FeSnPb in Ima2, no. 46
functional: DFT-r2SCAN
mean distance from Pb to its 15 nearest neighbours: 3.331 Å

Mn₂Sn₃Pb in Fmm2, no. 42
functional: DFT-PBEsol
mean distance from Pb to its 15 nearest neighbours: 3.226 Å